DFT results

intermetallic Nb₄Al in Fmmm
functional: r²SCAN
theoretical band-gap energy: 0.00 eV

intermetallic Sr₂Cu₂Al in R3̄m, +2.4% biaxial strain parallel to (0001), zero out-of-plane strain
functional: HSE
theoretical band-gap energy: 0.00 eV

Hf2NbSe6 in C2/m
functional: HSE06+D3(BJ)
theoretical band-gap energy: 0.00 eV

intermetallic Cu₂Al₅ in I4/mmm, -2.25% biaxial strain parallel to (100), zero out-of-plane strain
functional: WC
theoretical band-gap energy: 0.00 eV

C₈O₄Te₂ in Pnnm
functional: DSH
theoretical band-gap energy: 2.70 eV

zinc telluride (ZnTe) in F4̄3m
functional: HSE
theoretical band-gap energy: 2.15 eV
experiment: band gap 2.26 eV (cubic, 300 K)

TaGe in P63/mmc
functional: WC
theoretical band-gap energy: 0.00 eV

LaLiCdAs₂ (lanthanum lithium cadmium arsenide) in P3m1, biaxial ε∥ = +1.5%, (0001) plane
functional: HSE
theoretical band-gap energy: 1.41 eV

AsSbTe₃ in Pm, ordered Pm structure with 50% unlike-atom pairs
functional: HSE
theoretical band-gap energy: 0.36 eV

intermetallic Pt₄CoNi in P4/nmm, [110]–[001] shear strain: +4.5%
functional: r²SCAN
theoretical band-gap energy: 0.00 eV

Al₆AsP₅ in Cm, [001] axis strained uniaxially by -1%
functional: r²SCAN
theoretical band-gap energy: 1.78 eV

Sc₃Ga₃WO₁₂ (scandium gallium tungsten oxide) in R3
functional: LAK
theoretical band-gap energy: 3.93 eV

HfS₄Se₂Sn₂ in C2/m
functional: LDA
theoretical band-gap energy: 0.30 eV

Hf₄SSe₉V in P3m1, using the Hf₄ZrSSe₉ cell parameters
functional: sX-LDA
theoretical band-gap energy: 0.00 eV

YGaGe (yttrium gallium germanide) in P6₃/mmc
functional: HSE
theoretical band-gap energy: 0.00 eV

RbZrBr3 in P63/mmc
functional: M06-SX
theoretical band-gap energy: 0.00 eV

Y4P3Bi in Pm-3m, at 2 GPa
functional: HSE
theoretical band-gap energy: 0.00 eV

silicon tetrahydride (SiH₄) in I4̄3m, biaxial ε∥ = -0.8%, (111) plane
functional: HSE06+D3
theoretical band-gap energy: 8.22 eV

Zr₃InN₂ (zirconium indium nitride) in P6₃/mmc, at a pressure of 4 GPa
functional: GGA-PBEsol
theoretical band-gap energy: 0.00 eV

Pt₆Se₇Te in Cm
functional: HSE
theoretical band-gap energy: 0.00 eV

RaO₁₀ (radium oxide) in P4/mmm
functional: r²SCAN-L
theoretical band-gap energy: 0.00 eV

calcium selenite (CaSeO₃) in P2₁/c, biaxial ε∥ = -1.5%, (010) plane
functional: HSE
theoretical band-gap energy: 5.83 eV

SrCa3MgIn3 in R3m, R3m order with 25% unlike pairs
functional: HSE03
theoretical band-gap energy: 0.00 eV

Ir₂Bi₅O₁₂ (iridium bismuth oxide) in C2/m, [001]–[010] shear strain: +1.5%
functional: GGA-PBEsol
theoretical band-gap energy: 0.00 eV